Calculated properties

With DFT-PBE, we obtain for Ba2LaNbO6 in Fm-3m, cubic (with the lattice vectors of Ba2LuNbO6) a GH of 69.58 GPa, a VRH Young's modulus of 186.7 GPa, a second-order elastic constant C11 of 377.0 GPa, a second-order elastic constant C12 of 105.9 GPa and a second-order elastic constant C44 of 43.00 GPa. Calculations on Cd3ZnHgSeTe4 in C222, orthorhombic with HSE06@PBE yield a computed Eg^dir of 1.021 eV. Calculations on AlB2N3 in Cm (-2.4% biaxial strain in the (001) plane) with MS2 yield a harmonic mean of the directional hole effective masses of 1.095 m_0. With DFT-PBEsol, we obtain for SiGa in F-43m, cubic a DOS within ~0.2 eV of EF of 0.576 states/eV per atom and an average band velocity magnitude at EF of 7.702 10⁵ m/s.